DFT results

amorphous In-Ga-Zn oxide (In:Ga:Zn = 1:2:1), Ga atom (bonded to 4 O; to 5 O without the defect; 2.49 Å from the defect) at an O vacancy (charge 0; the missing O was bonded to 2 In, 1 Ga and 1 Zn; nearest metals Zn at 1.7 Å, In at 2.1 Å, In at 2.1 Å, Ga at 2.5 Å and In at 3.3 Å) by HSE06 on r2SCAN geometries (remark: such values missed their lab check; a learned potential made the glass) → quadrupole coupling C_Q of ⁷¹Ga 12.5 MHz